First-principles data

crystal & space group & system & method & remark & result \\
\hline
Fe-Ga-Al compound FeGaAl & I4mm, tetragonal & V_Fe⁰ defect, 27-atom host supercell & PBEsol+DMFT & - & maximum PM-phase persistent d-shell moment 0.221 μB; maximum instantaneous local moment of a d shell 1.662 μB \\
potassium silver fluoride KAgF6 & R-3m, rhombohedral & Hg_Ag defect, substitution level 1/4 & DFT (r2SCAN) & - & cell spin magnetic moment 0.998 μB; maximum local spin moment 0.247 μB \\
rubidium sodium gold antimonide Rb3Na2AuSb2 & R-3m, rhombohedral & - & DFT (PBEsol) & - & B_0 19 GPa \\
Ti-Ta-Nb compound TiTaNb & I4mm, tetragonal & (100)-oriented surface, slab thickness = 4.9 Å & DFT (r2SCAN) & - & work function φ 3.55 eV \\
Cu2 S4 Si1 Sr1 & I-42m, tetragonal & (100)-oriented surface, slab thickness = 15.3 Å & hybrid DFT (HSE06) & - & surface formation energy 0.37 J/m2 \\
potassium zirconium telluride KZrTe2 & R3m, rhombohedral & Br_Te defect (site 2 of 2), substitution level 1/14 & HSEsol & doubtful: the cells may differ in a second way, such as a distortion that only some of them made, so their differences needn't come from the stated change & D(E) averaged from about 0.4 eV below to about 0.4 eV above E_F 0.246 states/eV per atom \\
BaTeS3 & Pnma & - & DFT (r2SCAN) & doubtful: it includes the strain energy of another functional's geometry & formation energy from the elements -1.06 eV/atom \\
B1 N2 Ti4 & Cmcm, orthorhombic & C_B defect, substitution level 1/6 & DFT (r2SCAN) & - & D(E) averaged from about 0.4 eV below to about 0.4 eV above E_F 0.415 states/eV per atom \\
Hf3Pd5 & P4/mmm & Zn substituting for Pd (site 2 of 3), 1 in 20 & r²SCAN+rVV10 & - & D(E) averaged from about 0.4 eV below to about 0.4 eV above E_F 0.495 states/eV per atom \\
Fe-Pt-Ni compound Fe2Pt2Ni5 & C2/m, monoclinic & (100)-oriented surface, slab thickness = 12.0 Å & DFT (r2SCAN) & - & net magnetization 1.20 μB per atom \\
Rh-Co compound Rh3Co7 & Amm2, orthorhombic & (010)-oriented surface, slab thickness = 12.8 Å & DFT (r2SCAN) & - & theoretical electronic band gap 0.00 eV \\
TaW3S7Te & P3m1 & neutral S interstitial, 36-atom cell & rVV10 & doubtful: the cells may differ in a second way, such as a distortion that only some of them made, so their differences needn't come from the stated change & D(E) averaged from about 0.4 eV below to about 0.4 eV above E_F 0.232 states/eV per atom \\
mercury indium lead chloride HgIn2PbCl4 & C2/m, monoclinic & Cd_In defect, substitution level 1/6 & DFT (r2SCAN) & doubtful: the result may have an error that comes from the set-up or the analysis & avg. dopant–NN distance (8 neighbors) 3.154 Å \\
OsAl & - & (110) film, about 11 Å thick, with Fe for the outermost Os & hybrid DFT (HSE06) & - & theoretical electronic band gap 0.00 eV \\
Ca-Mg-Pd compound CaMg11Pd & P-1, triclinic & V_Mg⁰ defect (next to 2 Ca, 9 Mg and 1 Pd), 26-atom host supercell, chemical potentials taken from the elemental phases & MACE-MPA-0 (machine-learned potential) & - & energy of formation 0.79 eV \\
nickel germanide (NiGe) & P213, cubic & - & DFT (r2SCAN) & - & D(E) averaged from about 0.4 eV below to about 0.4 eV above E_F 0.445 states/eV per atom \\